DFT-r2SCAN run on La3AlS6 (Pnn2) finished: magnetic moment = 0.00 μB per atom
r2SCAN+rVV10 run on AsCaRb (P4/nmm) finished: magnetic moment = 0.00 μB per atom
DFT-r2SCAN run on InNbTi2 (Fm-3m) finished: mass density = 6.97 g cm⁻³, E_compound − E_competing phases = 42 meV/atom, cohesive energy per atom = 4.71 eV per atom, density of states at the Fermi level = 0.83 per eV per atom
r2SCAN, for the best-conducting or the mean polarisation run on RbHg2 (Imma) finished: lowest plasmon excitation energy (polarization-averaged or polarized along the best-conducting direction) = 1.91 eV
DFT-r2SCAN run on Cd2P2Sr (P-3m1) finished: averaged effective mass of the heavier carrier type (electron or hole) = 0.43 m₀
DFT-r2SCAN run on Cs2NbO3F (Cm) finished: electronic contribution to the dielectric constant from r2SCAN = 3.61
r2SCAN+rVV10 run on alpha-AuSe (C2/m) finished: spectral bandwidth of optical hyperbolicity = 0.11 eV, chroma C* = 3, L* value = 69, a* (+ red, − green) = 1, CIE 1976 colour parameter b* = 3, smallest principal plasma frequency ħω_p = 0.19 eV
DFT-PBEsol run on Sb5Te4 (C2/m) finished: mean atomic volume = 30.8 Å³/atom